Simulation summary

| formula | case | functional | remark | result |
|---|---|---|---|---|
| amorphous SiO₂ surface bearing 4.1 OH groups per nm² | reaction O-H* + Ta(NtBu)(NMe2)3 → O-Ta(NtBu)(NMe2)2* + HNMe2 (Ta(NtBu)(NMe2)3 = (tert-butylimido)tris(dimethylamido)tantalum) at a full inhibitor layer of (dimethylamino)trimethylsilane (bound by SiMe3(NMe2) + H* → SiC3H9* + C2H7N; 2.8 per nm²), 1.45 nm² cell, gas at 10 Pa | transition-state theory on r²SCAN+rVV10 | not checked against measurements; from a constrained structure, not a true saddle; one patch of a glass that a learned potential made; the slab has a lower form; with estimated vibrations | log10(net TOF / s⁻¹) at 150 °C, without competing reactions -20.6; log10(net TOF / s⁻¹) at 250 °C, without competing reactions -17.5; log10(net TOF / s⁻¹) at 350 °C, without competing reactions -15.3 |
| clean Rh(111) | reaction SiMe3(NMe2) → SiMe3* + NMe2* (SiMe3(NMe2) = (dimethylamino)trimethylsilane), 0.99 nm² cell | rev-vdW-DF2//r²SCAN+rVV10 | r2SCAN+rVV10 missed its lab check on barriers; from a constrained structure, not a true saddle; its electronic state is in doubt; r2SCAN+rVV10's magnetism here may be an artefact | ΔE‡ (from the adsorbed state) 0.27 eV; transition-state energy referenced to the reactants at infinite separation -0.90 eV |
| amorphous Si₃N₄ film surface with NH₂ and NH site densities of 4.3 and 4.3 nm⁻², respectively | bis(N,N'-diisopropylacetamidinato)manganese adsorbed, 2.33 nm² cell | transition-state theory on r²SCAN+rVV10 | not checked against measurements; one patch of a glass that a learned potential made; the adsorbed molecule has a nearly broken bond; the slab has a lower form | Arrhenius E_a for molecular desorption at 250 °C 1.23 eV; log10 of the pre-exponential factor for molecular desorption in s⁻¹ at 250 °C 21.6; log10 of the rate constant for non-dissociative desorption in s⁻¹ at 150 °C 7.0; log10 of the rate constant for non-dissociative desorption in s⁻¹ at 250 °C 9.8; log10 of the rate constant for non-dissociative desorption in s⁻¹ at 350 °C 11.7; log10 of the rate constant for non-dissociative desorption in s⁻¹ at 450 °C 13.0 |
| bare Cu(111) | reaction C2H5S2* → C2H4S + SH* at a full inhibitor layer of 1,2-ethanedithiol (bound by ethanedithiol → C2H5S2* + ½ H2; 6.1 per nm²), 1.48 nm² cell | transition-state theory on rev-vdW-DF2//r²SCAN+rVV10 | r2SCAN+rVV10 missed its lab check on layers' densities and losses; its electronic state is in doubt; with estimated vibrations | forward Arrhenius activation energy at 250 °C 1.77 eV; decadic logarithm of the rate constant for the forward step in s⁻¹ at 250 °C -3.8; log10 of the rate constant of the reverse reaction in s⁻¹ at 250 °C 5.1 |
| clean Ru(0001) | tetrakis(dimethylamido)hafnium adsorbed on a full inhibitor layer of p-toluidine (bound by toluidine → C7H8N* + ½ H2; 1.9 per nm²), less one molecule per cell,, 1.57 nm² cell | r²SCAN+rVV10 | not checked against measurements | molecular ΔE_ads (negative for binding) -2.41 eV |
| bare TiN(100) | reaction NiCp2 → Ni(C5H5)* + C5H5* (NiCp2 = bis(cyclopentadienyl)nickel), 1.16 nm² cell | optB88-vdW//r²SCAN+rVV10 | not checked against measurements | reaction energy with the products still adsorbed, referenced to the separated reactants -3.22 eV |
| amino-functionalized HfO₂(001) (monoclinic phase, μ-NH₂ coverage 3.8/nm², μ-OH coverage 3.8/nm²) | reaction O-H* + HfCl4 → O-HfCl3* + HCl at a full inhibitor layer of aniline (bound by aniline + NH2* → C6H6N* + NH3; 3.8 per nm²), 1.06 nm² cell | r²SCAN+rVV10 | not checked against measurements; from a constrained structure, not a true saddle; the slab has a lower form; the true top may be higher | transition-state energy referenced to the reactants at infinite separation 1.42 eV; ΔE‡ (from the adsorbed state) 2.29 eV; ΔE_TS = E_TS(with inhibitor) − E_TS(without inhibitor), best site on each surface 2.65 eV |
| Si(100)-(2×1) surface with one NH₂ and one H per dimer and all NH₂ groups aligned on one side of the row | HfCl4 adsorbed on a full inhibitor layer of butanethiol (bound by BuSH + NH2* → C4H9S* + NH3; 3.4 per nm²), 1.18 nm² cell | ωB97M-V//r²SCAN+rVV10 | not checked against measurements | molecular ΔE_ads (negative for binding) -0.98 eV |